Simulation summary

A surface Zn atom (bonded to 3 O, and to Cl of the adsorbate; 1.7 Å below the adsorbate-free surface's top heavy atom) beside intact adsorbed InCl3 on bare a-InGaZnO4 surface (coverage = 0.86/nm2) was studied in r2SCAN ΔSCF on r2SCAN+rVV10 geometries (remark: its lab check passed, but had no case like this; one small patch, and a learned potential made the glass; its calibration, in a metal, may not carry over), where its zinc 2p3/2 ionisation energy referred to the adsorbate-free surface's vacuum level after calibration against a single measured line equals 1027.65 eV.